First-principles data

| formula | symmetry | system | functional | remark | result |
|---|---|---|---|---|---|
| NiSi<sub>2</sub> | - | open step edge parallel to [11-2] between (111) terraces, fluorite structure, unreconstructed, terrace ending in a whole Si-Ni-Si layer, one layer high, from the vicinal (597) surface with terraces 13.3 Å wide, third lowest-energy edge termination in PBEsol at midway chemical potentials, whose least coordinated atom is Ni with 4 neighbours, with 1 fewer Si atom per period than the crystal and its terraces would have | r²SCAN+rVV10 on rescaled PBEsol geometries | this method missed its lab check | step formation energy per period (chemical potentials midway between the pure elements' limits) 1340 meV; step formation energy per length (chemical potentials midway between the pure elements' limits) 203.6 meV/Å; step formation energy per period (Ni-rich, at pure Ni's chemical potential) 1069 meV; step formation energy per period (Si-rich, at pure Si's chemical potential) 1612 meV |
| Ni | Fm-3m | open step edge parallel to [11-2] between (111) terraces, unreconstructed, one layer high, from the vicinal (243) surface with terraces 7.3 Å wide | LDA on rescaled PBEsol geometries | the same calculation in r2SCAN+rVV10 missed its lab check | step formation energy per period 909 meV; step formation energy per length 216.7 meV/Å |